In₂Ga₆Se₅S₃ (P3m1, No. 156), at 1 GPa by PBE+D3(BJ) → lattice constant a 3.751 Å, lattice constant c 31.32 Å, density 4.957 g/cm³, mean distance to the nearest neighbour 2.466 Å, shortest distance from In to its first shell of neighbours 2.500 Å, longest distance from In to its first shell of neighbours 2.604 Å
IrNi₇Si₈ (Cm, No. 8) by DFT-PBEsol → lattice constant a 10.36 Å, lattice constant b 6.653 Å, lattice constant c 5.649 Å, density 7.063 g/cm³, mean distance to the nearest neighbour 2.284 Å, β of the conventional cell 90.10 °
Hf₂Zr₃VN₆ (C2, No. 5), -3% uniaxial strain along [010] by DFT (r2SCAN) → lattice constant a 5.556 Å, lattice constant b 9.306 Å, lattice constant c 5.529 Å, density 9.391 g/cm³, mean distance to the nearest neighbour 2.218 Å, shortest distance from Hf to its first shell of neighbours 2.197 Å
Hg₂Zn₂V₂O₉ (P3̄c1, No. 165) by PBE+U → lattice constant a 5.608 Å, lattice constant c 14.84 Å